Calculated properties

compound  space group  method  remark  mean distance from Cl to its nearest neighbour [Å]
monoclinic Cl4CsOV  C2  r2SCAN meta-GGA  -  2.270
triclinic Cl3I3In2Pb  P1  DFT (PBEsol)  -  2.565
orthorhombic BrCl3CsGeRb  Imm2  HSE06 hybrid DFT  -  2.680
tetragonal BaClF5Si  I4mm  r2SCAN meta-GGA  doubtful: two programs disagree under PBEsol  2.293
orthorhombic BrCl3Cs2I2Sn  Fmm2  r2SCAN meta-GGA  -  2.478
Cs2ThBr3Cl2I  Fmm2  r2SCAN meta-GGA  -  2.662
orthorhombic AuBr3ClK2  Amm2  r2SCAN meta-GGA  -  2.466
Cs2Ga2Br3Cl3  P1  DFT (PBEsol)  doubtful  2.246